First-principles data

C on O's site with added F near the interface of amorphous SiO₂ on amorphous InGaZnO₄ (model 2), within non-crystalline InGaZnO₄, 1.9 Å from interface no. 1 by r2SCAN (remark: one site in one model; one charge is only metastable; includes a wider rearrangement of the stack; an unsure charge correction; its depth differs with its charge; the same calculation in HSE06 missed its lab check) -> E(+5/+3) − EV, with EV of amorphous InGaZnO₄ 2.84 eV